At the r²SCAN level, Pr2PtZn (P21/m, monoclinic) shows a G-modulus of 18 GPa and an elastic modulus of 49 GPa.

At the r2SCAN+rVV10 level, In2TeSe4 (I4/m) shows a G-modulus of 18 GPa and an elastic modulus of 44 GPa.

At the r²SCAN level, Y15C19 (P4/mnc, tetragonal) shows a G-modulus of 75 GPa and an elastic modulus of 186 GPa.

At the r²SCAN level, Ba2Bi2O5 (P21/c, monoclinic) shows a G-modulus of 25 GPa and an elastic modulus of 64 GPa.